Calculated properties

compound; symmetry; functional; result
CH₃EuO₇S; P4₁; r2SCAN+rVV10; "Nv at 300 K 1.6e+21 per cm³; VB1–VB2 splitting in the spin channel of the VBM 0.00 eV; absolute VBM↑–VBM↓ separation 0.15 eV"
CuNb3Se6; P63/mcm; r2SCAN; "Vzz(Cu) 0.54 ×10²¹ V/m²; EFG asymmetry parameter η at the Cu site 0.00; unsigned quadrupole coupling constant (QCC) of Cu 2.88 MHz; highest pure quadrupole resonance frequency of copper 1.44 MHz; Vzz(Se) 7.09 ×10²¹ V/m²; EFG asymmetry parameter η at the Se site 0.81"
Ba2Mn3Sb2O2; I4/mmm; r2SCAN; N(EF) 0.16 per eV per atom
NaAg₂HCl₄; Fmm2; r2SCAN+SOC; "valence-band spin splitting Δv 0.00 meV; conduction band spin-splitting energy 0.00 meV"
C₇H₁₀ClN₃O₃S; P1̄; r2SCAN+rVV10; CBM effective mass 13.00 m_e
BaCu₂SiSe₃S; P1; HSE06; "calculated smallest valence-to-conduction band separation at the same k-point 2.13 eV; bandgap calculated with spin–orbit coupling (SOC) 2.12 eV"
Cs3InO3; P21/c; r2SCAN+rVV10; formation energy from the elements -1.6 eV atom⁻¹
V8Al4C3N; P-3m1; r2SCAN; "spectral position of the reflectivity minimum 650 nm; dip reflectance 40 %"